Formula; Space group; System; Theory; Remark; Calculated band gap Eg [eV]
HfTeSe; C2/m; at 4 GPa; HSE06+D3(BJ); -; 0.00
K2PdS3; C2/m; -; DD-RSH-CAM; -; 1.58
K2Pt3Se4; Fmmm; -; LDA; doubtful: it relaxed to a cell whose proportions differ from the given one's by over 8%; 0.55
SnPbS4; P3m1; 1:1 superlattice; revPBE0; -; 1.94
Mg2ZnCdSe4; Cm; +2% biaxial strain in the (010) plane; GLLB-SC; -; 2.77
LaPtAl4Ge2; R-3m; keeping the LaNiAl4Ge2 lattice; optPBE-vdW; -; 0.00
MoAuZn; P4mm; -; HSE06; -; 0.00
SrHgAsI; R-3m; -; r2SCAN+D3(BJ); -; 0.00
SrTeF6; Fm-3m; keeping the CaTeF6 lattice; DD-r2SCANH; -; 8.20
K3AgBr3I; Cm; -; PBEsol; -; 2.64
ScNbW4; F-43m; keeping the ScZrW4 lattice; HSE06; -; 0.00
Co4Rh; I4/m; -; GAM; -; 0.00